an adatom of Mn on free-standing monolayer 2H-WS2
functional: r2SCAN+rVV10
remark: not checked against measurements
formation energy when neutral (from α-Mn): 2.64 eV